Crystal; Space group; System; Functional; Theoretical energy gap [eV]
ZrRu2Si2; I4/mmm, No. 139; -; LAK; 0.00
PtNi2B; Cmcm, No. 63; (001) slab, slab thickness = 10.5 Å; LDA; 0.00